DFT results

r2SCAN gives LaC6N9 (011) in Cmcm, #63 (remark: perhaps lowered by a distortion) a surface energy of 0.1 J/m².

r2SCAN gives Sc3TiN4 (010) in Cmmm, #65 a surface energy of 1.4 J/m².

r2SCAN gives the (0001) surface of Ni2Te in P-3m1 (no spin) a surface energy of 0.1 J/m².

In the lab, SiO2 (quartz, P3121) shows a surface energy of 0.76 J/m² (single crystal, (11-20) face, 298 K, double cantilever cleavage). r2SCAN gives the (11-20) facet of pure-silica chabazite (SiO2) in R-3m, #166 a surface energy of 0.9 J/m².

r2SCAN+rVV10 predicts that CdZn3Sn4N8 (112) in P-4, #81 (remark: may be polar) has a surface energy of 2.1 J/m².

r2SCAN predicts that the (10-1) surface of LiScZr11O23 in P1 (remark: may be polar) has a surface energy of 1.3 J/m².

r2SCAN predicts that Na3LaMo4O12 (110) in Im-3, #204 has a surface energy of 1.4 J/m².

r2SCAN+rVV10 gives the (111) surface of Y2BeTe4 in Pnma a surface energy of 0.6 J/m².